First-principles data

LAK on r2SCAN geometries run on low-density amorphous InGaZnO4 (4.75 g/cm³), O atom (bonded to 1 In and 2 Ga at 1.83 to 2.16 Å), defect-free, melt-quenched sample 3 (remark: such values missed their lab check; a learned potential made the glass) finished: ¹⁷O quadrupole coupling constant (C_Q) = 5.48 MHz